Computed values

SrCaBe₃O₅ (P3, No. 143); r2SCAN+rVV10; enthalpy of formation: -3.0 eV per atom
Li₃IrPd₄Cd₄In₄(110) surface (P4̄3m, No. 215); RPBE (remark: relaxed again to a volume 8% larger than its try's); DFT (RPBE) adsorption energy for C*: 3.06 eV
Ag2CdGeSe4 (I-4); hybrid DFT (HSE06); calculated energy band gap: 1.2 eV
La₄Cu₂Te₃(101̄) surface (C2/m, No. 12); DFT (PBEsol); specific surface energy: 0.7 J m-2
LiGdZn₂N₁₆H₃₂Cl₈ (P2/m, No. 10); hybrid DFT (HSE06); calculated energy band gap: 5.1 eV
SrGaAlSiO₆ (P2₁/c, No. 14); DFT (r2SCAN); shear modulus G: 73 GPa; modulus of elasticity in tension: 187 GPa
Al16Sb19 (R3); r2SCAN+rVV10; net spin moment: 0.0 Bohr magnetons per atom
Cu₂Al₂Te₃S (C2, No. 5); hybrid DFT (HSE06); calculated energy band gap: 2.0 eV
Mg3BeGa5 (P-62m), (20-21) surface; DFT (r2SCAN); specific surface energy: 0.8 J m-2
LaOs₂Si(010) surface (Cmcm, No. 63); RPBE; RPBE E_ads(N₂, molecular): -0.75 eV
Ho₄Ag₂O₇ (C2/m, No. 12); DFT (r2SCAN) (remark: 4f levels left out); calculated energy band gap: 2.3 eV
TiTaReAg (P4/nmm, No. 129); DFT (r2SCAN); atomic volume: 16 Å^3/atom